When Ge4SeS3 in Pm is calculated with r²SCAN + spin-orbit coupling (remark: The undoped crystal's own electrons and holes change the coefficient by 10 μV/K or more up to 10¹⁹ per cm³ at 900 K, and the second set's often at heavier doping and lower temperature too. Those values hang on the gap, and on giving electrons and holes the same relaxation time. r2SCAN usually makes a gap too narrow. HSE06 gives these bands a gap of 1.05 eV), the undoped Seebeck coefficient (600 K) is -47 μV/K and the undoped Seebeck coefficient (900 K) is -22 μV/K.